DFT results

| compound | symmetry | method | compression modulus [GPa] |
|---|---|---|---|
| Sc3BSn | Pm-3m | PET-OMAD-S (machine-learned potential) | 84 |